Calculated properties

Formula & Space group & Case & Functional & Remark & DOS within ~0.4 eV of E$_{F}$ [states/eV per atom] \\
\hline
TiPtSiGe & Pm, No. 6 & (1,1) superlattice & WC & - & 0.434 \\
SnSb & P6/mmm, No. 191 & (4,4) superlattice & DFT (PBEsol) & - & 0.529 \\
Zr4H7O & P-43m & - & AM05 & doubtful & 0.295 \\
CoNiSi$_{2}$Ge$_{2}$ & R$\bar{3}$m, No. 166 & (4,4) superlattice & DFT (PBEsol) & - & 0.268 \\